Simulation summary

Y3Os (Pnma), r2SCAN structure, axes c < a < b by r2SCAN+SOC + Boltzmann transport with a constant mean free path (remark: the same calculation in r2SCAN missed its lab check) => Hall carrier density at 295 K from the absolute value of the average Hall coefficient 0.673 ×10²² cm⁻³, carrier Hall mobility normalised to a mean free path of 1 nm at 295 K 2.33 cm2/V·s
amorphous SiO2 with free OH (rearranged, 4.1 HF adsorbed per nm²), 1.45 nm² cell by r2SCAN+rVV10 (remark: a rebuilt layer, which a real surface needn't reach; one patch of a glass that a learned potential made) => shift of the vacuum level from the unmodified surface, relative to the potential deep in the slab 0.15 eV